Calculated properties

compound & theory & remark & vertical height of H above the outermost atomic layer of the monolayer, charge state -1 [Å] & atomic charge of H by Bader partitioning, total charge -1 [e] \\
\hline
free-standing single layer of 1T-ZrS$_2$ with one adsorbed hydrogen atom & DFT-HSE06 & such sites, shapes and spins missed their lab check & 0.78 & -0.33 \\
an adatom of H on free-standing monolayer WS2 (2H) under 4% biaxial tension & DFT-HSE06 & the same atoms are lower as another defect; such sites, shapes and spins missed their lab check & 1.09 & -0.05 \\